First-principles data

crystal  symmetry  theory  result
Ru$_5$Sc$_6$Sb  Immm  r²SCAN  avg. Bader vol. (Sc) 10.3 Å^3; avg. Bader vol. (Ru) 23.6 Å^3; avg. Bader vol. (Sb) 27.0 Å^3
NpCdI$_6$  P-31m  r²SCAN+rVV10  avg. Bader vol. (Cd) 18.4 Å^3; avg. Bader vol. (Np) 20.9 Å^3; avg. Bader vol. (I) 48.2 Å^3
PuMn$_2$Na$_3$Se$_6$  C2/m  r²SCAN  avg. Bader vol. (Na) 9.6 Å^3; avg. Bader vol. (Mn) 12.1 Å^3; avg. Bader vol. (Pu) 20.0 Å^3; avg. Bader vol. (Se) 34.4 Å^3
CsLuS2  P63/mmc  r²SCAN+rVV10  avg. Bader vol. (Cs) 33.7 Å^3; avg. Bader vol. (Lu) 14.0 Å^3; avg. Bader vol. (S) 30.6 Å^3
Zn$_3$IrCa$_4$  Pmm2  r²SCAN  avg. Bader vol. (Ca) 16.2 Å^3; avg. Bader vol. (Ir) 37.9 Å^3; avg. Bader vol. (Zn) 32.5 Å^3
GaAu$_5$  P2$_1$/m  r²SCAN  avg. Bader vol. (Au) 18.5 Å^3; avg. Bader vol. (Ga) 12.5 Å^3
MoMgTeO$_6$  P2$_1$2$_1$2  r²SCAN+rVV10  avg. Bader vol. (Mg) 4.9 Å^3; avg. Bader vol. (Mo) 10.1 Å^3; avg. Bader vol. (Te) 15.3 Å^3; avg. Bader vol. (O) 14.3 Å^3
C$_8$H$_{24}$La$_2$O$_{20}$P$_4$  P-1  r²SCAN+rVV10  avg. Bader vol. (La) 18.3 Å^3; avg. Bader vol. (H) 2.9 Å^3; avg. Bader vol. (C) 11.1 Å^3; avg. Bader vol. (P) 3.4 Å^3; avg. Bader vol. (O) 17.3 Å^3
Co$_4$GeAs$_3$  Pm  r²SCAN  avg. Bader vol. (Co) 10.8 Å^3; avg. Bader vol. (Ge) 14.2 Å^3; avg. Bader vol. (As) 15.6 Å^3
Ta3W  R-3m  r²SCAN  avg. Bader vol. (Ta) 16.6 Å^3; avg. Bader vol. (W) 19.7 Å^3
C10H6AgNO2  C2/c  r²SCAN+rVV10  avg. Bader vol. (Ag) 19.5 Å^3; avg. Bader vol. (C) 9.7 Å^3; avg. Bader vol. (O) 14.7 Å^3; avg. Bader vol. (N) 13.1 Å^3; avg. Bader vol. (H) 6.2 Å^3
Cs3AcNp2O9  P-3m1  r²SCAN+U  avg. Bader vol. (Cs) 29.3 Å^3; avg. Bader vol. (Ac) 21.7 Å^3; avg. Bader vol. (Np) 14.2 Å^3; avg. Bader vol. (O) 14.6 Å^3